Computed values

Task: estimate the DFT (PBEsol) result for Fe6Si2B (P-62m).
Answer: resistivity at 300 K (a) 35 μΩ cm and resistivity at 300 K (c) 19 μΩ cm

Task: estimate the DFT (r2SCAN) result for calcium zinc germanide (Ca2Zn6Ge3) (P-62m).
Answer: resistivity at 300 K (a) 110 μΩ cm and resistivity at 300 K (c) 30 μΩ cm

Q: What does DFT (r2SCAN) give for intermetallic ScNiAl2 (Cmcm)?
A: The resistivity at 300 K (a) is 12 μΩ cm, the resistivity at 300 K (b) is 21 μΩ cm and the resistivity at 300 K (c) is 24 μΩ cm.

Task: estimate the DFT (r2SCAN) result for barium aluminum germanide (BaAl2Ge2) (I4/mmm).
Answer: resistivity at 300 K (a) 80 μΩ cm and resistivity at 300 K (c) 98 μΩ cm

Task: estimate the DFT (r2SCAN) result for Sc5SiSe4 (I4/m).
Answer: resistivity at 300 K (a) 33 μΩ cm and resistivity at 300 K (c) 21 μΩ cm

Q: What does PBEsol + SOC give for intermetallic LuV6Sn6 (P6/mmm)?
A: The resistivity at 300 K (a) is 68 μΩ cm and the resistivity at 300 K (c) is 160 μΩ cm.

Task: estimate the DFT (r2SCAN) result for intermetallic BaZnGa6 (P4/mmm).
Answer: resistivity at 300 K (a) 16 μΩ cm and resistivity at 300 K (c) 42 μΩ cm

Q: What does PBEsol + SOC give for intermetallic ScAu4 (I4/m)?
A: The resistivity at 300 K (a) is 11 μΩ cm and the resistivity at 300 K (c) is 10 μΩ cm.

Q: What does DFT (r2SCAN) give for V2CP MAX phase?
A: The resistivity at 300 K (a) is 22 μΩ cm and the resistivity at 300 K (c) is 15 μΩ cm.

Q: What does DFT (r2SCAN) give for zirconium nickel phosphide (ZrNiP2) (P4/nmm)?
A: The resistivity at 300 K (a) is 20 μΩ cm and the resistivity at 300 K (c) is 69 μΩ cm.

Q: What does DFT (r2SCAN) give for yttrium zinc sulfide (Y4ZnS3) (I4/mmm)?
A: The resistivity at 300 K (a) is 39 μΩ cm and the resistivity at 300 K (c) is 31 μΩ cm.

Task: estimate the DFT (r2SCAN) result for platinum telluride (Pt2Te) (P63/mmc).
Answer: resistivity at 300 K (a) 18 μΩ cm and resistivity at 300 K (c) 12 μΩ cm